Calculated properties

compound, system, method, remark, result
Zn at the bcc Mo Σ19 (116)[1-10] symmetric tilt boundary, one solute per 0.61 nm² of boundary area, r2SCAN, only its sign was checked against measurements, Rice-Wang change in the work of separation per solute atom (negative if embrittling) (solute at its most stable site on either fracture surface) -0.82 eV; change in the work of separation per area (solute at its most stable site on either fracture surface) -0.21 J/m²
Ti on the Ni sublattice at the Σ9 (221)[1-10] symmetric tilt GB of CsCl-ordered NiAl, one solute per 0.74 nm² of boundary area, RPBE, not checked against measurements; the cut leaves faces that lie above the crystal's plain ones, Rice-Wang change in the work of separation per solute atom (negative if embrittling) (solute at its most stable site on either fracture surface) -0.68 eV
Mg at the (10-12)[1-210] symmetric tilt grain boundary in hcp Ru, one solute atom per 0.69 nm², r2SCAN, only its sign was checked against measurements, Rice-Wang change in the work of separation per solute atom (negative if embrittling) (solute left where the cleavage finds it) -0.36 eV; change in the work of separation per area (solute left where the cleavage finds it) -0.08 J/m²
Ti at the Σ7 (321)[-111] symmetric tilt grain boundary in fcc Rh, one solute atom per 0.81 nm², RPBE, only its sign in r2SCAN was checked against measurements, Rice-Wang change in the work of separation per solute atom (negative if embrittling) (solute at its most stable site on either fracture surface) -0.26 eV
Al at the Σ9 (114)[1-10] symmetric tilt grain boundary in fcc Cu, one solute atom per 1.08 nm², RPBE, only its sign in r2SCAN was checked against measurements, Rice-Wang change in the work of separation per solute atom (negative if embrittling) (solute at its most stable site on either fracture surface) -0.01 eV
Ag_Mo at the (112)[1-10] symmetric tilt grain boundary in C11b MoSi2, one solute per 0.82 nm² of boundary area, PBEsol, not checked against measurements, Rice-Wang change in the work of separation per solute atom (negative if embrittling) (solute at its most stable site on either fracture surface) -2.38 eV
Ti at the Ir(111)/Ti-terminated TiN(111) coincidence interface, "areal solute density 1/1.02 nm⁻², commensurate 16:13 surface cells, θ = 13.9°, ε(TiN) = 0.8%, 0.8%", r2SCAN, "this method missed its lab check; an idealized interface, with no sites tried inside the TiN; the conductor would break within itself first", Rice-Wang change in the work of separation per solute atom (negative if embrittling) (solute on the Ir fracture surface) -0.49 eV; change in the work of separation per area (solute on the Ir fracture surface) -0.08 J/m²
O solute at the coincidence interface between Ru(0001) and Ti(0001), "1 solute per 1.01 nm², 16:13 surface unit cell match, twist angle 13.9°, Ti strain 2.2% and 2.2%", PBEsol, "the same calculation in r2SCAN missed its lab check; an idealized interface, with no sites tried inside the Ti; a lower structure may exist; the conductor would break within itself first", Rice-Wang change in the work of separation per solute atom (negative if embrittling) (solute on the Ti fracture surface) -1.44 eV